Calculated properties

HSE06 ΔSCF on r2SCAN+rVV10 geometries run on InGaZnO4 (amorphous, 6.9 surface OH per nm²), surface Zn atom (bonded to 3 O, and to Cl of the adsorbate; 3.3 Å below the adsorbate-free surface's top heavy atom) beside reacted GaCl3 (split into Cl2Ga (on O) and Cl (on Zn)), 0.86 nm⁻² coverage (remark: its lab check passed, but had no case like this; one small patch, and a learned potential made the glass; the surface is metastable, as it has a lower form; other products may be lower) finished: Zn 2p3/2 chemical shift referenced to the substrate's own Zn 2p3/2 line = 0.27 eV
r2SCAN ΔSCF on r2SCAN+rVV10 geometries run on fluorinated wurtzite ZnO(10-10), with 11.9 F per nm², surface Zn atom (bonded to 2 O and 2 F; 1.2 Å below the surface's top heavy atom; one of 4 alike) (remark: its lab check passed, but had no case like this; the surface is metastable, as it has a lower form) finished: Zn 2p3/2 chemical shift referenced to the substrate's own Zn 2p3/2 line = 0.27 eV, initial-state contribution to the Zn 2p3/2 core-level shift relative to the substrate peak = -0.48 eV, ΔBE_final(Zn 2p3/2) vs. substrate peak = 0.75 eV